DFT results

Crystal & Symmetry & System & Method & Remark & Result \\
\hline
a-Al2O3 with 7.2 F atoms/nm² & - & etch step *AlF2 + *O + HF(g) + H2O(g) → *AlF2-F + *O-H + H2O(g), where F is shared with Al (HF splitting its H-F bond over AlF2 and O, with H2O as the proton's relay), one Al at the site, starting with bonds of 1.65 and 1.72 Å to F and of 1.79 and 1.82 Å to O, simulation cell of 1.11 nm² & rev-vdW-DF2//r²SCAN+rVV10 & not checked against measurements; a higher saddle may lie on the way; one patch of a glass that a learned potential made; one site of one small amorphous model; other bonds change too; the barrier may be largely the molecule's release from another site; the molecule first splits at other atoms; the saddle covers only a later part of the step; the saddle covers only part of the step; the surface is metastable, as it has a lower form & energy barrier for the reverse reaction, starting from an intermediate 0.44 eV \\
HfN & Fm-3m & Cd on Hf's site & PBEsol on r²SCAN geometries & not checked against measurements & dissolution energy of Cd with elemental bulk Cd and Hf as reference states 4.75 eV \\
the gas-phase abstraction Sc(Me-amd)Cp2 + CH3 → Sc(CH3NC(CH3)NCH2)Cp2 + CH4 & - & Me-amd: N,N'-dimethylacetamidinate & r²SCAN-D4//ωB97X-D3(BJ) & the same calculation in ωB97M-V missed its lab check on transition metals' reaction enthalpies & ΔrH(298 K) -84.0 kJ/mol \\
S on Si's site near the interface of pseudomorphic Si0.75Ge0.25 on Si(001) & - & 3.3 Å into the Si0.75Ge0.25 from interface 1 & HISS & one site in one model; the same calculation in HSE06 missed its lab check & (+2/+1) charge transition level above the VBM of Si0.75Ge0.25 0.35 eV; (+1/0) charge transition level above the VBM of Si0.75Ge0.25 1.03 eV \\
Rh(Me-amd)(CO)2 adsorbed on Rh(111) precovered with 5.1 C2H5 per nm² & - & 1.57 nm² cell, Me-amd: N,N'-dimethylacetamidinate & r²SCAN+rVV10//rev-vdW-DF2 & the same calculation in rev-vdW-DF2 missed its lab check on clean surfaces; a ligand is bound by another atom than usual; the slab's lower magnetic state isn't used & energy of adsorption (negative = exothermic) -2.23 eV; change in adsorbate binding energy from the clean surface (positive = weakened, negative = strengthened) 1.99 eV \\
the reaction Me-amd* → CH3NC(CH3)NCH2* + H* on Co(0001) & - & Me-amd: N,N'-dimethylacetamidinate & optB88-vdW//rev-vdW-DF2 & the same calculation in rev-vdW-DF2 missed its lab check & forward activation barrier from the adsorbed reactant 0.71 eV \\
reaction IrCl(CO)3* + Si* → Ir(CO)3* + SiCl* on Ir(111) precovered with 7.8 Si per nm² & - & 1.03 nm² surface supercell & rev-vdW-DF2 & this method missed its lab check on clean surfaces' barriers; a bond is so stretched that an adsorbate may be little more than its pieces; it may split as it lands; the barrier may be far too high, as the path may not begin at the reactant's lowest pose; only an estimate, as no saddle converged & ETS − EIS, with the reactants adsorbed separately as the initial state 0.82 eV \\
amorphous In-Ga oxide (In:Ga = 3:1) & - & In atom (with a share of the trapped electrons; neighbours O at 2.14, 2.31, 2.31 and 2.45 Å; nearest metal In at 2.91 Å; 4.28 Å from the defect) at interstitial H (charge -1; as a hydroxyl; nearest metals Ga at 2.7 Å, Ga at 2.7 Å, In at 2.8 Å, In at 2.8 Å and Ga at 3.2 Å) & LAK ΔSCF on r²SCAN geometries & not checked against measurements; a learned potential made the glass; metals trap two of the electrons, and in HSE06 such forms are almost never as stable as charge +1; includes a lasting rearrangement of the glass; without the cell's charged background, about 0.2 eV higher per unit of positive charge & XPS chemical shift ΔEb of the In 3d level relative to its mean in the defect-free film -0.15 eV \\
rutile TiO2 & #136 & Pt substituting for Ti (Pt_Ti), overall spin moment 1 μB when the defect charge is -1, 0 μB when it is -2 & r²SCAN & the spin is unsure; depends on the cell's size; such values missed their lab check & lattice relaxation energy in charge state -1, starting from the relaxed structure of charge state -2 0.32 eV; Huang-Rhys parameter for charge state -1, from the relaxed geometry of charge state -2 5.0; effective phonon energy at charge -1, -1/-2 configuration coordinate 27 meV; lattice relaxation energy in charge state -2, starting from the relaxed structure of charge state -1 0.30 eV; Huang-Rhys parameter for charge state -2, from the relaxed geometry of charge state -1 4.4; effective phonon energy at charge -2, -1/-2 configuration coordinate 23 meV \\
clean In-adatom InN(0001)-(2×2) surface & - & neutral As atom on N's site, surface cell area 1.30 nm² & r²SCAN+rVV10 & includes a rearrangement of the surface & ⟨d(As–host)⟩, layer 4 2.63 Å \\
4H-SiC & - & Mg–B defect pair (Mg_Si–B_Si), 4H polytype, charge +1, spin 1, on the quasi-cubic site of Si and the quasi-cubic site of Si, about C1 symmetry, nucleus: C with 3 Si at 1.85 to 1.87 Å and 1 Mg at 2.15 Å, with the most spin & DD-PBE0 on HSE06 geometries & - & ¹³C isotropic hyperfine parameter a_iso 17.5 MHz; dipolar ¹³C hyperfine coupling constant T (A∥ = a_iso + 2T) 21.2 MHz; local spin population from Voronoi analysis 0.450 electrons \\
polar orthorhombic (Pca21) HfO2 with Ce on 6.25% of the cation sites & - & (001) film at +1% biaxial strain, one quasi-random Hf30Ce2O64 cell, lowest unconstrained path found for polarization reversal in 32 formula units & r²SCAN+rVV10 & not checked against measurements; its saddle is one of uniform reversal & polarisation switching barrier 32.4 meV per formula unit \\
bare monoclinic ZrO2(-111) & - & C atom (bonded to 3 H and Al, and to Zr of the surface) of intact adsorbed AlMe2Cl, coverage 0.75 per nm² & r²SCAN ΔSCF on r²SCAN+rVV10 geometries & not checked against measurements & shift in C 1s binding energy from that of C bonded to 3 H and Al in gas-phase dimethylaluminum chloride (DMAC) -1.34 eV; C 1s initial-state shift with respect to C bound to 3 H and Al in the gas-phase AlMe2Cl molecule 0.01 eV; relaxation part of the C 1s core-level binding-energy shift relative to C with 3 H and Al neighbors in isolated gas-phase (CH3)2AlCl -1.35 eV \\
amorphous indium-gallium oxide (1:2 In:Ga) & - & O atom (bonded to 1 In and 2 Ga; 2.78 Å from the defect) at interstitial H (charge +1; as a hydroxyl; nearest metals Ga at 2.4 Å, Ga at 2.5 Å, In at 2.5 Å, Ga at 2.6 Å and In at 2.8 Å) & r²SCAN & not checked against measurements; a learned potential made the glass; without the cell's charged background, about 0.2 eV higher per unit of positive charge; with the core hole its sign may differ & initial-state contribution to the O 1s binding energy shift from the average over O atoms in the defect-free film 0.21 eV; O 1s BE shift (initial state only, same atom, defective minus pristine) 0.12 eV \\
reaction Ru(cymene)(chd)(g) + 2/3 O3(g) → Ru(s) + cyclo[C(C(CH2)(CH3))CHCHC(CH3)CHCH](g) + C6H6(g) + 2 H2O(g) & - & chd: 1,3-cyclohexadiene, cymene: p-cymene & optB88-vdW//rev-vdW-DF2 & this method missed its lab check, putting depositions too far uphill & ΔE_rxn (electronic) -5.38 eV; Gibbs free energy of reaction at 200 °C and 1 bar partial pressure of each gas -7.34 eV; Gibbs free energy of reaction at 300 °C and 1 bar partial pressure of each gas -7.73 eV; Gibbs free energy of reaction at 400 °C and 1 bar partial pressure of each gas -8.12 eV \\
β-Si3N4 & - & Hf–C defect pair (Hf_Si–C_Si), q = 0 & r²SCAN & such values missed their lab check & initial-state N 1s BE shift vs. pristine bulk (one atom, 0.9 Å from defect center) 0.34 eV; initial-state N 1s BE shift vs. pristine bulk (one atom, 1.9 Å from defect center) -0.92 eV; ΔEB(N 1s) relative to the perfect crystal (initial state, mean of 2 atoms 2.4 Å from the defect centre) 1.46 eV; initial-state Si 2p BE shift vs. pristine bulk (one atom, 2.6 Å from defect center) 0.08 eV; ΔEB(N 1s) relative to the perfect crystal (initial state, mean of 2 atoms 2.9 Å from the defect centre) -0.77 eV; ΔEB(Si 2p) relative to the perfect crystal (initial state, mean of 2 atoms 3.0 Å from the defect centre) 0.60 eV \\
bare Mo(110) & - & C atom (bonded to H and 2 C, and to 2 Mo of the surface) of intact adsorbed Mo(C6H6)2, coverage 0.89 per nm² & PBEsol ΔSCF on r²SCAN+rVV10 geometries & not checked against measurements; partly dissociated, with a bond stretched by over 18% & core-level C 1s binding-energy shift (relative to C bonded to H, 2 C and Mo in gaseous Mo(C6H6)2, after adding the adsorbate-free surface's work function) -0.66 eV \\
the third transition state in the aqueous cleavage of the Si-Si bond of Si(SiH3)F2-SiH3 (a cluster model of silicon) by F⁻ & - & 4 further explicit waters, etchant at 1 mol/L, associative path; at this point: Si-O forms and 2 H transfers & B3LYP-D4/C-PCM & - & Si–Si(leaving group) distance 4.292 Å; imaginary-mode frequency νi (magnitude) 1089 cm⁻¹; forming Si–O bond distance 1.929 Å; angle of the bond being formed to the leaving-group bond 80 deg \\
NbAl3 & #139 & In substituting for Al (In_Al), energetically preferred site among the inequivalent ones & r²SCAN & not checked against measurements & dissolution energy of In with elemental bulk In and Al as reference states 0.95 eV \\
pristine InAs(110) & - & Cl atom (in Cl3Ti; bonded to Ti; one of 3 alike) of the adsorbed product of the step TiCl4 → TiCl3* + Cl*, surface coverage 0.64 nm⁻² & PBEsol ΔSCF on r²SCAN+rVV10 geometries & its lab check passed, but had no case like this; the product may have lower forms & EB(Cl 2p3/2) (adsorbate-free surface E_vac = 0, calibrated to one experimental line) 204.12 eV \\
chlorine-on-oxygen substitutional defect in amorphous indium-gallium-zinc oxide (In:Ga:Zn molar ratio of 1:1:2) & - & mean over sites, EF = E_CBM, vs. ½Cl2 and ½O2 & HSE06 (relaxed in HSE06) & a learned potential made the glass; not checked against measurements & defect formation energy, q = +1 1.50 eV \\
Pr-substituted m-phase HfO2 (P21/c) with a Pr cation fraction of 12.5% and a compensating O-vacancy fraction of 3.12% & - & fully relaxed, single Hf28Pr4O62 SQS & PBEsol & not checked against measurements; the polar phase is strongly distorted & relative energy (polar Pca2_1 phase = 0) -22.3 meV per formula unit \\
(101) face of alpha-cristobalite SiO2 carrying 4.9 hydroxyls per square nanometre as single silanols & - & O atom (in C4H13N2O3Si; bonded to H and O; accepting an H bond from O, donating an H bond to O) of the adsorbed product of the step O-SiH(NMe2)2* + O3 → O-SiH(NMe2)(NMeCH2-OOOH)* (earlier: SiH(NMe2)3 binds at O-H and loses NMe2 as HNMe2), surface coverage 0.61 nm⁻² & r²SCAN ΔSCF on r²SCAN+rVV10 geometries & not checked against measurements; the product may have lower forms & initial-state O 1s CLS vs O bonded to O in O3(g) -0.80 eV \\
the reaction Ti(CH3CH(CH3)O)2* + H* → Ti(CH3CH(CH3)O)* + CH3CH(CH3)OH* on Si/Ti-terminated C54-TiSi2(131) (axes a < b < c) & - & - & harmonic transition-state theory on RPBE//rev-vdW-DF2 & no saddle was found on the path & log10 of the forward rate constant in s⁻¹ at 200 °C, per site at unit coverages -8.5; log10 of the forward rate constant in s⁻¹ at 300 °C, per site at unit coverages -4.6; log10 of the forward rate constant in s⁻¹ at 400 °C, per site at unit coverages -1.8; log10 of the reverse reaction rate per site in s⁻¹ at unit coverages and 300 °C 8.4 \\
B3 (zinc blende) Al0.67Sc0.33N substitutionally doped with 4.17 cation% Zn and 4.17 anion% O & - & fully relaxed, single Al30Sc16Zn2N46O2 SQS & LDA & not checked against measurements & unit-cell edge length a 4.500 Å \\
protolysis of Ta(C5H5)(CO)4 with N2H4 in the gas phase, yielding Ta(NH2NH)(CO)4 + CpH & - & - & r²SCAN-D4//ωB97X-D3(BJ) & the same calculation in ωB97M-V missed its lab check on activation energies; the saddle lies below the separated products & singlet TS enthalpy relative to isolated reactants (T = 298 K) 92.3 kJ/mol \\
amorphous Ga-Zn oxide (Ga:Zn = 1:1) & - & O atom (bonded to 2 Ga and 1 Zn; to 2 Ga and 2 Zn without the defect; 3.04 Å from the defect) at an O vacancy (charge +2; the missing O was bonded to 2 Ga and 1 Zn; nearest metals Zn at 2.5 Å, Ga at 2.9 Å, Ga at 2.9 Å, Zn at 2.9 Å and Ga at 3.1 Å) & HSE06 on r²SCAN geometries & such values missed their lab check; a learned potential made the glass; includes a lasting rearrangement of the glass & ¹⁷O quadrupole coupling C_Q (eQV_zz/h) 5.58 MHz \\
polar o-phase (Pca21) Hf0.5Zr0.5O2 (010) film with 4 layers of metal ions and vacuum on both sides & - & polar axis along c, alternating Hf and Zr planes, 2 H2O adsorbed per 27 Å² surface cell on each side & one-shot HSE06 on r²SCAN+rVV10 orbitals and geometries & not checked against measurements; sensitive to the arrangement of H; the k-mesh can miss a band edge & average bulk-based EA of the two surfaces 2.18 eV \\
Al(N(CH3)2)3I* ⟶ Al(N(CH3)2)3* + I* over Al/Cu-terminated η2-CuAl(001) (cell axes b < c < a) & - & - & optB88-vdW//rev-vdW-DF2 & the same calculation in rev-vdW-DF2 missed its lab check & forward activation barrier from the adsorbed reactant 0.90 eV \\
TiN & #225 & (100) cleavage through a layer of interstitial B, B coverage 2.79 nm⁻², i.e. 1 per 4 surface primitive cells, neutral supercell, 2.12 Å interplanar spacing at the cut, both fracture faces terminated by Ti and N & r²SCAN & - & rigid-body separation energy E_sep at a crack opening of 0.25 Å 0.413 J/m^2; rigid-body separation energy E_sep at a crack opening of 0.38 Å 0.777 J/m^2; rigid-body separation energy E_sep at a crack opening of 0.45 Å 0.979 J/m^2; rigid-body separation energy E_sep at a crack opening of 0.65 Å 1.512 J/m^2; rigid-body separation energy E_sep at a crack opening of 0.9 Å 2.011 J/m^2; rigid-body separation energy E_sep at a crack opening of 1.4 Å 2.458 J/m^2 \\
gas-phase ligand-exchange reaction RuF5 + SiH2I2 → RuF4I + SiH2FI & - & - & ωB97M-V//ωB97X-D3(BJ) & not checked against measurements; DFT didn't confirm the whole path & enthalpy of TS 3 of 3 at 298 K relative to the separated reactants, quartet surface -100.6 kJ/mol \\
phosphosilicate glass (PSG) with P:Si = 1:8 (Si32P4O74 model) & - & reaction P-O + HBr → P-Br + H-O of one molecule with one P-O bond, at a representative 1.56 Å P–O bond, attacked P coordinated by 4 O, leaving O by 1 P and 1 Si, P–O–Si angle 127° & PBE0-D3(BJ) on r²SCAN+rVV10 geometries & the glass is a bond-switching model; the highest of 2 saddles; a higher saddle may lie on the way & theoretical HOMO–LUMO gap of the transition-state cell at Γ 7.09 eV \\